Computed values

At the hybrid DFT (HSE06) level, Ba₂SnBi₂ (0 0 1) (space group #71) (10.2 Å slab) shows a calculated VBM–CBM gap of 0.0 eV.
At the DFT-LDA level, Al₂BAs₃ (1 0 0) (space group #119) (7.5 Å slab) (remark: doubtful: it includes the strain energy of another functional's geometry) shows a surface energy γ of 0.9 J/m^2.
At the DFT (r2SCAN) level, a neutral H interstitial in Sr2Zn3Al4Si (space group P-4m2) (30-atom cell, from the pure elements) shows a formation energy of 0.3 eV.
According to HISS, ordered Cd₀.₅Hg₀.₅S₀.₅Se₀.₅ (1 0 0) (space group #31) (8.5 Å slab) has a VBM depth below vacuum of 6.6 eV.
According to HSEsol, YAuBi₂ (1 0 0) (space group #129) (9.2 Å slab) has a calculated VBM–CBM gap of 0.0 eV.
At the HSEsol level, PbCd₂ZnSe₄ (0 1 0) (space group #8) (4.2 Å slab) shows an electron affinity χ of 2.8 eV.
According to EAM (force field), Mg2ZrTi (space group P4mm) (remark: doubtful: it relaxed to a cell whose proportions differ from the given one's by over 8%) has a K_0 of 71 GPa.
At the HSE03 level, ScZr₄In₅ (1 1 0) (space group #123) (8.8 Å slab) shows an electronic density of states near the Fermi level (within about 0.2 eV) of 0.852 states/eV per atom.
At the DFT (r2SCAN) level, a neutral Cu vacancy (V_Cu) (4-fold site) in Ca₂LaCu₄Si₄ (space group #71) (supercell of 33 atoms) shows a mean outward relaxation of the nearest neighbours around the defect of 0.001 Å and a maximum displacement of a host atom from its unrelaxed position of 0.094 Å.
At the vdW-DF level, the (0001) surface of Ti2Pd2Sn (space group R-3m) (14.2 Å film) (remark: doubtful: it includes the strain energy of another functional's geometry) shows a surface energy γ of 1.6 J/m^2.
At the DFT (PBEsol) level, a neutral O vacancy (V_O) in H₆Cu₃ZnO₆Cl₂ (space group #164) (36-site supercell, all Δμ = 0 relative to the elemental phases) shows a formation energy of 2.8 eV.
According to DFT (r2SCAN), a Ge-for-P substitution (Ge_P) in ordered Ga₀.₅Al₀.₅P₀.₅As₀.₅ (space group #156) (1 out of 9) has a substitution energy of 2.2 eV.
At the HISS level, a (100) slab of K₂NaScF₆ (film thickness ~12 Å) shows a calculated min. direct gap of 7.896 eV.
At the DFT (PBEsol) level, a Sn-for-As substitution (Sn_As) in La₅In₂As (space group #140) (1 out of 4) shows an electronic density of states near the Fermi level (within about 0.4 eV) of 0.991 states/eV per atom.
According to HSE12, MgSc₂Hf (10-10) (space group #166) (5.5 Å slab) has a workfunction of 3.5 eV.
According to PBEsol+D3(BJ), NaSrBi (10-10) (space group #189) (21.6 Å slab) has a VBM depth below vacuum of 3.0 eV.